hexagonal perovskite RbCoCl3 [P63/mmc], (11-20) surface, d_slab = 13.8 Å / HISS (remark: doubtful: this k-mesh is coarse for a metal) / EA 2.9 eV
RbLiPdF6 [P312], (11-20) surface, d_slab = 10.5 Å / DFT-HSE06 / EA 7.0 eV
RbTlI2 [R-3m], (10-10) surface, d_slab = 7.2 Å / HLE16 / EA 2.1 eV
Sr4O3F2 [C2/m], (001) surface, 15.3 Å film / DFT (LDA) / EA 1.7 eV
AcCN2F [P21/m], (0 1 0) surface, d_slab = 6.2 Å / mBEEF / EA 1.3 eV
YLuO3 [R-3], (0001) surface, d_slab = 9.9 Å / DFT-PBEsol / EA 1.2 eV
SrHSBr [P63mc], (11-20) surface, d_slab = 7.0 Å / HSE12s / EA 1.8 eV
Ca2LaSbO6 [P21/c], (0 0 1) surface, d_slab = 12.3 Å / DFT-HSE06 (remark: doubtful: the cells may differ in a second way, such as a distortion that only some of them made, so their differences needn't come from the stated change) / EA 1.2 eV
Ba5SSe4 [Immm], (1 0 0) surface, d_slab = 6.9 Å / HISS / EA 2.1 eV
Tl2ZrBr6, (001)-oriented slab, slab thickness of about 12 Å, indexed in the ordered cell, Br atoms nearest the surface replaced with I / TM / EA 3.9 eV
Pb3SnSe4 [I4/mmm], (1 0 0) surface, d_slab = 12.1 Å / r2SCAN+rVV10 / EA 3.3 eV
SrCuSeF [P4/nmm], (1 0 0) surface, d_slab = 4.0 Å / N12-SX / EA 2.4 eV
ZnPo [F-43m], (110) surface, 15.5 Å film / DFT-HSE06 / EA 4.0 eV
CsPbBr3 [Cmcm], (100) surface, 4.5 Å film / DFT-r2SCAN / EA 2.7 eV
BeCd2SeTe2 [Imm2], (010) surface, 6.4 Å film / DFT-r2SCAN / EA 3.8 eV
HgSe [Pmn21], (1 0 0) surface, d_slab = 9.8 Å / DFT-r2SCAN / EA 5.0 eV
SiO2 [P21/c], (0 0 1) surface, d_slab = 4.1 Å / DFT-r2SCAN / EA 2.3 eV; vs experiment: SiO2 (amorphous): electron affinity = 0.9 eV (300 K, approximate)
SrWO4 [Cmc21], (0 1 0) surface, d_slab = 14.5 Å / HISS / EA 4.0 eV
Mo5S6Se4 [Cm], sheet, 1 layer / r2SCAN+D3(BJ) / EA 4.2 eV
NaCuZrTe3 [Pnma], (001) surface, 10.8 Å film / DFT-HSE06 / EA 4.1 eV
Hf3TiS2Se6 [C2/m], sheet, 1 layer / DFT (LDA) / EA 5.5 eV
CaLaPTe [R3m], (11-20) surface, d_slab = 10.8 Å / DFT-HSE06 / EA 2.9 eV
Ca3FeN3 [Cmcm], (1 1 0) surface, d_slab = 12.8 Å / DFT-r2SCAN / EA 2.7 eV
KIrF6 [R-3m], (11-20) surface, d_slab = 7.6 Å / r2SCAN+rVV10 / EA 6.9 eV
Rb3Na2AuSb2 [R-3m], (11-20) surface, d_slab = 11.5 Å / DFT-r2SCAN / EA 1.9 eV
Hf3TiS5Se3, neutral Hf-site vacancy (V_Hf) (site 2 of 3) in a sheet, cell size N_atoms = 36 / DFT-r2SCAN (remark: doubtful) / EA 5.1 eV
Ra2SrPo3 [P-3m1], (10-10) surface, d_slab = 13.1 Å / TM (remark: doubtful: the cell's symmetry or starting geometry may have kept it from a lower structure) / EA 3.1 eV
InAlS2Se [Cmc21], sheet, 2 layers / HSE12 / EA 4.2 eV
CdS [R3m], (11-20) surface, d_slab = 10.3 Å / HSE12s / EA 4.0 eV; vs experiment: CdS (P63mc): electron affinity = 4.5 eV
KCd2F5 [Immm], (100) surface, 7.0 Å film / DFT-r2SCAN / EA 3.3 eV
SnSi3C2Ge2 [P3m1], (11-20) surface, d_slab = 7.2 Å / DFT-PBEsol / EA 4.5 eV
Rb4OBr2 [I4/mmm], (0 0 1) surface, d_slab = 8.5 Å / DFT-r2SCAN / EA 1.0 eV